Calculated properties

DFT (r2SCAN) gives wurtzite SiC (biaxial ε<sub>∥</sub> = +2.4%, (11-20) plane) an ε<sub>zz</sub> (z normal to the (11-20) plane) of -0.585 %.

SOGGA11 predicts that CaTaIr in No. 129 (lattice fixed to that of CaHfIr) has a calculated band gap of 0.00 eV.